Simulation summary

DFT (r2SCAN) run on HgAl4As4S [R3m, #160], using the HgGa4As4S cell parameters finished: mean NN distance = 2.425 angstrom, avg. NN distance at the Al site (4 neighbors) = 2.447 angstrom
DFT (r2SCAN) run on IrNiAg3Pt2 [Cm, #8], using the IrNiCu2Ag3 cell parameters finished: mean NN distance = 2.598 angstrom, Pt-site bond distance averaged over the first neighbor shell = 2.695 angstrom
DFT (r2SCAN) run on LaAu4Cd3 [P4/mmm, #123], using the LaAu4Al3 cell parameters finished: mean NN distance = 2.682 angstrom, Cd-site bond distance averaged over the first neighbor shell = 2.615 angstrom
DFT (r2SCAN) run on TaRh3Co3Al [Amm2, #38], sheared by +0.75% between the [001] and [010] axes finished: mean NN distance = 2.554 angstrom, shortest bond length from Al to its first coordination sphere = 2.557 angstrom, longest Al bond length in the first coordination shell = 2.750 angstrom
DFT (r2SCAN) run on Ni3Cu7 [C2/m, #12], under biaxial strain of +3% in the (010) plane, other dimensions fixed finished: mean NN distance = 2.534 angstrom, shortest bond length from Ni to its first coordination sphere = 2.524 angstrom, longest Ni bond length in the first coordination shell = 2.600 angstrom
DFT (r2SCAN) run on Pd3Ga2 [P-3m1, #164], using the Au3Ga2 cell parameters finished: mean NN distance = 2.648 angstrom, Pd-site bond distance averaged over the first neighbor shell = 2.870 angstrom
DFT (PBEsol) run on W3Ni [Pm-3n, #223], using the Cr3Ni cell parameters finished: mean NN distance = 2.287 angstrom, avg. NN distance at the W site (14 neighbors) = 2.581 angstrom
HSE06+D3 run on C4H10Cl2N10Zn [C2/c, #15], under biaxial strain of +3.6% in the (001) plane, other dimensions fixed finished: mean NN distance = 1.248 angstrom, shortest bond length from Cl to its first coordination sphere = 2.280 angstrom, longest Cl bond length in the first coordination shell = 2.723 angstrom
DFT (r2SCAN) run on CoPtNi2Ge2 [P4mm, #99], using the PdPtNi2Ge2 cell parameters finished: mean NN distance = 2.383 angstrom, avg. NN distance at the Co site (13 neighbors) = 2.831 angstrom
DFT (r2SCAN) run on Sc6SnGeS4 [C2/m, #12], +2% strain along [010], no Poisson relaxation finished: mean NN distance = 2.657 angstrom, shortest bond length from Ge to its first coordination sphere = 2.724 angstrom, longest Ge bond length in the first coordination shell = 2.750 angstrom
r2SCAN+D3(BJ) run on TeBr [C2/m], +2.25% shear strain between [010] and [100] finished: mean NN distance = 2.743 angstrom, shortest bond length from Br to its first coordination sphere = 2.570 angstrom, longest Br bond length in the first coordination shell = 2.943 angstrom
DFT (r2SCAN) run on YRh3B [Pm-3m, #221], using the ScRh3B cell parameters finished: mean NN distance = 2.215 angstrom, avg. NN distance at the Y site (12 neighbors) = 2.893 angstrom
hybrid DFT (HSE06) run on CsKTeF6 [P312, #149], sheared by +1.2% between the [0001] and [11-20] axes finished: mean NN distance = 2.246 angstrom, shortest bond length from K to its first coordination sphere = 2.663 angstrom, longest K bond length in the first coordination shell = 2.675 angstrom
hybrid DFT (HSE06) run on Ag4SnSiS6 [Cm], +3% shear strain between [100] and [010] finished: mean NN distance = 2.328 angstrom, shortest bond length from S to its first coordination sphere = 2.087 angstrom
hybrid DFT (HSE06) run on BaSiSb2O8 [C2/m, #12], using the BaSiP2O8 cell parameters finished: mean NN distance = 1.850 angstrom, avg. NN distance at the Sb site (4 neighbors) = 1.872 angstrom
DFT (PBEsol) run on Y2HfN2S2 [I4/mmm, #139], using the La2HfN2S2 cell parameters finished: mean NN distance = 2.410 angstrom, avg. NN distance at the Y site (14 neighbors) = 3.081 angstrom